Simulation summary

DFT (LDA) run on Pb4SSe3 (No. 44), neutral antisite lead on the selenium sublattice (Pb_Se) (site 2 of 2), 32-site supercell, all Δμ = 0 relative to the elemental phases (remark: doubtful: it includes the strain energy of another functional's geometry) finished: formation energy = 2.44 eV
DFT-PBEsol run on Li6TaNb4VCo6Al6 (P1) finished: formation energy = -0.19 eV per atom
PET-OMAD-S (machine-learned potential) run on Pb4Sn2Se3Te3 (P1), neutral Se vacancy (site 1 of 3), 24-atom cell, from the pure elements (remark: doubtful: the cell isn't fully relaxed) finished: formation energy = 2.14 eV
DFT-r2SCAN run on Co4Ag5Cu3 (No. 156) finished: lattice constant a = 2.705 Å, lattice constant c = 26.27 Å
MACE-MPA-0 (machine-learned potential) run on SnGeBi2Te5 (No. 160), neutral germanium vacancy (V_Ge), 36-site supercell, all Δμ = 0 relative to the elemental phases (remark: doubtful: it includes the strain energy of another functional's geometry) finished: formation energy = 0.92 eV
r²SCAN+rVV10 run on PdNi2InSb (No. 156), neutral antisite indium on the palladium sublattice (In_Pd), 30-site supercell, all Δμ = 0 relative to the elemental phases (remark: doubtful) finished: formation energy = 0.45 eV
DFT (LDA) run on VCr (111) (No. 227), 10.0 Å thick finished: work function = 4.14 eV
r²SCAN+D3(BJ)+SOC run on Ta6Zn7 (No. 166), aluminum at the zinc position (Al_Zn) (6-fold site), 14.3% Al doping finished: density of states within about 0.4 eV of the Fermi level = 0.429 states/eV per atom
DFT (LDA) run on Zr6SiGe5 (No. 5) (remark: doubtful: it includes the strain energy of another functional's geometry) finished: formation energy = -0.92 eV per atom
DFT (LDA) run on Ga2Al3Sb5 (100) (No. 119), 8.7 Å thick finished: electron affinity = 4.17 eV
HSE12s+SOC run on SrPt2InSb (P21/m), (100) surface, 9.4 Å film finished: work function = 3.91 eV
DFT-HSE06 run on Hf5Co4Zn (110) (No. 123), 8.9 Å thick finished: density of states within about 0.2 eV of the Fermi level = 0.396 states/eV per atom, spin polarisation near the Fermi level = 27.03 %, largest spin moment on one atom = 1.688 μB